At the HSE06 level, half-Heusler YNiBi(100) surface (F-43m, no. 216) (terminated by a half layer of Ni, with YBi beneath, from the bulk band edges) shows an ionization energy of 3.6 eV. According to r²SCAN, the (010) surface of monticellite (CaMgSiO4) (Pnma) (ending in half a plane of Mg over O, from the bulk band edges) has an ionization energy of 5.8 eV. According to r2SCAN+rVV10, SnO(130) surface (Pmn2_1, no. 31) (SnO-terminated, with SnO beneath, from the bulk band edges) has an ionization energy of 4.7 eV. As measured, SnO (P4/nmm) has an ionisation energy of 4.65 eV (film, p-type, measured in air, photoelectron spectroscopy in air). According to r²SCAN, the (110) surface of Cs2PtH6 (Fm-3m) (ending in 2 H over Cs2PtH2, from the bulk band edges) has an ionization energy of 5.7 eV.